Computed values

compound & symmetry & case & lab value & theory & remark & calculated band gap [eV] \\
\hline
Co$_{2}$Cu$_{3}$Mo$_{3}$ & #155 & fixed Mo$_{3}$Ir$_{2}$Cu$_{3}$ cell & - & HSE06 & - & 0.00 \\
Ag2ZnCl4 & Aem2 & - & - & HSE06 & - & 3.16 \\
ordered GeS$_{0.2}$Se$_{0.4}$Te$_{0.4}$ & #166 & P = 4 GPa & - & AM05 & - & 0.00 \\
ordered PbHg$_{1.5}$Zn$_{0.5}$S$_{3}$ & #156 & - & - & HSE06 & - & 1.37 \\
HfZrO4 & Pc & - & - & WC & - & 3.91 \\
tetragonal CHN & - & P = 0.5 GPa & - & HSE06+D3 & - & 8.22 \\
ordered Ge$_{0.5}$Sn$_{0.5}$Se$_{0.5}$Te$_{0.5}$ & #186 & - & - & LDA & - & 0.39 \\
Cu4Ge2TeSSe4 & Cm & - & - & vdW-DF-cx & - & 0.00 \\
Ga$_{2}$S$_{2}$Te & #109 & biaxial ε$_{∥}$ = -3%, (110) plane & - & r²SCAN & - & 2.35 \\
Cr$_{5}$NiSe$_{8}$ & #10 & fixed Cr$_{5}$NiS$_{8}$ cell & - & HSE06 & doubtful & 0.00 \\
2H-LiS$_{2}$Ta & #194 & - & - & HSE06@PBE & - & 1.09 \\
beta-O$_{2}$Pb & - & +4.5% shear, axes [001] and [110] & unstrained O2Pb (β, P42/mnm): optical gap = 1.7 eV & WC & - & 0.00 \\
NiZnC4N4 & P42/mcm & at 3 GPa & - & r2SCAN0 & - & 6.08 \\
MoNi3 & Pmmn & +1.6% biaxial strain in the (001) plane & - & HSEsol & - & 0.00 \\
Bi2Al3P3S3 & Pmm2 & on the lattice of In2Al3P3S3 & - & AM05 & - & 0.00 \\
O$_{2}$Sr & #139 & P = 12 GPa & - & LDA & - & 2.56 \\
MoS$_{2}$ & #166 & - & - & HSE06+D3(BJ) & - & 0.00 \\
CuNi$_{5}$Sb$_{2}$ & #160 & ordering with R3m symmetry, 75% of pairs unlike & - & PBEsol & - & 0.00 \\
Li3CrH6 & C2/m & - & - & DD-r2SCANH & - & 4.61 \\
C$_{20}$H$_{10}$Cl$_{8}$O$_{4}$ & #2 & - & - & r2SCAN+D3(BJ) & - & 2.34 \\
B$_{2}$Co$_{3}$Ho & #191 & - & - & HISS & - & 0.00 \\
RuIrNi2Al4 & Pmm2 & +2.25% biaxial strain in the (001) plane & - & r²SCAN & - & 0.00 \\
ordered In$_{0.25}$Al$_{0.75}$As$_{0.125}$P$_{0.125}$Sb$_{0.75}$ & #8 & biaxial ε$_{∥}$ = -3%, (001) plane & - & HSE06 & - & 0.64 \\
Ag4CuIn3 & P3m1 & - & - & vdW-DF3-opt1 & - & 0.00 \\
AlTe$_{6}$Y$_{3}$ & #148 & P = 2 GPa & - & r²SCAN & - & 0.61 \\
scheelite AsGdO$_{4}$ & - & - & - & PBEsol & - & 3.26 \\
KHCl2 & R-3m & on the lattice of KHBr2 & - & PBEsol & - & 5.19 \\
ordered Ag$_{2}$CdSn$_{0.5}$Ge$_{0.5}$S$_{4}$ & #6 & P = 1.5 GPa & - & BEEF-vdW & - & 0.69 \\
In$_{2}$O$_{7}$Si$_{2}$ & #12 & uniaxial [001] strain of +2% & - & GW (G₀W₀@PBEsol) & - & 4.98 \\
ordered PtS$_{1.6}$Se$_{0.4}$ & #164 & +3% strain along [1$\bar{1}$00], no Poisson relaxation & - & r2SCAN+D3(BJ) & - & 0.46 \\
Ni$_{3}$Rh$_{5}$ & #65 & fixed Cu$_{5}$Ni$_{3}$ cell & - & PBEsol+DMFT & - & 0.00 \\
As$_{3}$B$_{4}$GaP$_{2}$ & #160 & - & - & PBEsol & - & 0.00 \\